bare wurtzite ZnO(10-10), surface Zn atom (bonded to 3 O, and to O of the adsorbate; level with the adsorbate-free surface's top heavy atom; one of 2 alike) beside reacted hexafluoroacetylacetone (enol) (split into C5HF6O2 (on Zn) and H (on O)), coverage 0.75 per nm²; PBEsol ΔSCF on r2SCAN+rVV10 geometries (remark: its lab check passed, but had no case like this; other products may be lower); binding energy offset of the zinc 2p3/2 photoemission peak from the substrate's own peak: 0.21 eV